According to RPBE//rev-vdW-DF2, an adlayer of EtCp on Al/Ru-terminated RuAl(110) (1.01 nm² cell) (remark: not checked against measurements) has a mean formation energy per adsorbate (1.0 per nm², against CH4(g) and H2(g)) of 7.65 eV, a mean formation energy per adsorbate (2.0 per nm², against CH4(g) and H2(g)) of 7.86 eV, a mean formation energy per adsorbate (3.0 per nm², against CH4(g) and H2(g)) of 8.30 eV and a mean formation energy per adsorbate (3.9 per nm², against CH4(g) and H2(g)) of 8.72 eV.

According to r2SCAN+rVV10//rev-vdW-DF2, atomic F adlayer on the Al/Cu-terminated θ-CuAl2(101) surface (1.41 nm² cell) (remark: not checked against measurements; the surface itself rearranges; at best metastable in rev-vdW-DF2; may be far too high, as forms that rebuild the surface were set aside) has a mean formation energy per adsorbate (12.8 per nm², against F2(g)) of -4.48 eV.

At the rev-vdW-DF2 level, an adlayer of MeCp on Rh(100) (1.82 nm² cell) (remark: not checked against measurements) shows a mean formation energy per adsorbate (0.6 per nm², against CH4(g) and H2(g)) of 3.56 eV, a mean formation energy per adsorbate (1.1 per nm², against CH4(g) and H2(g)) of 3.60 eV, a mean formation energy per adsorbate (1.7 per nm², against CH4(g) and H2(g)) of 3.64 eV, a mean formation energy per adsorbate (2.2 per nm², against CH4(g) and H2(g)) of 3.67 eV and a mean formation energy per adsorbate (2.8 per nm², against CH4(g) and H2(g)) of 3.78 eV.

At the RPBE//rev-vdW-DF2 level, layer of F adatoms on the (100) surface of Ir (1.19 nm² cell) shows a mean formation energy per adsorbate (0.8 per nm², against F2(g)) of -2.38 eV, a mean formation energy per adsorbate (2.5 per nm², against F2(g)) of -2.40 eV, a mean formation energy per adsorbate (5.0 per nm², against F2(g)) of -2.37 eV, a mean formation energy per adsorbate (7.6 per nm², against F2(g)) of -2.32 eV, a mean formation energy per adsorbate (10.1 per nm², against F2(g)) of -2.21 eV and a mean formation energy per adsorbate (13.4 per nm², against F2(g)) of -2.16 eV.

At the rev-vdW-DF2 level, an adlayer of atomic Al on Al/Cu-terminated η2-CuAl(001) (axes b < c < a) (1.23 nm² cell) (remark: not checked against measurements; the surface itself rearranges) shows a mean formation energy per adsorbate (16.2 per nm², against Al(s)) of 0.03 eV.

At the rev-vdW-DF2 level, an overlayer of CN on Al-terminated Ni2Al3(10-11) (1.21 nm² cell) (remark: not checked against measurements; the surface itself rearranges) shows a mean formation energy per adsorbate (9.1 per nm², against CH4(g), NH3(g) and H2(g)) of 2.42 eV and a mean formation energy per adsorbate (9.9 per nm², against CH4(g), NH3(g) and H2(g)) of 2.50 eV.

According to rev-vdW-DF2, an overlayer of CN on Al-terminated NiAl(100) (1.0 nm² cell) (remark: not checked against measurements) has a mean formation energy per adsorbate (1.0 per nm², against CH4(g), NH3(g) and H2(g)) of 1.48 eV, a mean formation energy per adsorbate (3.0 per nm², against CH4(g), NH3(g) and H2(g)) of 1.67 eV, a mean formation energy per adsorbate (4.0 per nm², against CH4(g), NH3(g) and H2(g)) of 1.74 eV, a mean formation energy per adsorbate (6.0 per nm², against CH4(g), NH3(g) and H2(g)) of 1.84 eV, a mean formation energy per adsorbate (7.0 per nm², against CH4(g), NH3(g) and H2(g)) of 1.93 eV and a mean formation energy per adsorbate (8.0 per nm², against CH4(g), NH3(g) and H2(g)) of 2.04 eV.

According to optB88-vdW//rev-vdW-DF2, an adlayer of ZrCp on Al-terminated D023-ZrAl3(110) (2.45 nm² cell) (remark: not checked against measurements; at best metastable in rev-vdW-DF2; a forced packing, past saturation) has a mean formation energy per adsorbate (4.5 per nm², against Zr(s), CH4(g) and H2(g)) of 4.28 eV.